Simulation summary

Formula  System  Functional  Remark  Baseline mean ICOHP per surviving O–Ta back bond, prior to modification, surface O that goes on to bond 1 added H [eV]  Mean ICOHP of the intact O–Ta back bonds after modification, for surface O bonded to 1 added H [eV]
rearranged configuration of a-Ta2O5 with surface OH after HCl adsorption at 0.8 molecules/nm²  cell area 1.27 nm²  r²SCAN+rVV10  from a provisional projection; one patch of a glass that a learned potential made; the starting surface has a lower form  -6.59  -4.23